Calculated properties

Formula  Symmetry  System  Theory  Metastable (+/2+) CTL above the VBM [eV]  Metastable (2-/-) CTL above the VBM [eV]  Metastable (3-/2-) CTL above the VBM [eV]
monoclinic HfO2  P21/c  Ba on Hf's site next to N on O's site  DFT (r2SCAN)  1.25  2.61  2.09